compound	symmetry	functional	mean interband ε2 from 800 to 2500 nm
GaInSr	Imm2, no. 44	r2SCAN	28
AlTaHf2	P4/mmm, no. 123	r2SCAN	23
Zr7Co3	P63mc	r2SCAN	58
Zr8O2N3	C2/m, no. 12	r2SCAN	28
CaCoRuP2	I-4m2	r2SCAN	20
Au2Ba5N2	C2/m, no. 12	r2SCAN+rVV10	11
GaNb4C2N	P-6m2, no. 187	r2SCAN	29
LaMg2Ge2	I4/mmm	r2SCAN	18
Pd9Rh3Ta4	P-6m2, no. 187	r2SCAN	25
AlMoMn2	P4/mmm, no. 123	r2SCAN	25
Ba2PdPt4Sb3	P-4m2	r2SCAN	21
Y6As5	C2/m, no. 12	r2SCAN+rVV10	10